Task: estimate the hybrid DFT (HSE06) result for an As dangling bond (backed by one As, one Ga and one In) with added NH2 near the interface of Al2O3 on As-terminated In0.5Ga0.5As(001) (1.3 Å into the In0.5Ga0.5As from interface 2, the lower As-terminated (001) face of In0.5Ga0.5As against Al2O3) (remark: one site in one model; shallow levels aren't counted; a lower structure may be missing; the passivant also bonds to other atoms; its depth differs with its charge).
Answer: sole stable charge state within the In0.5Ga0.5As band gap 0.00 e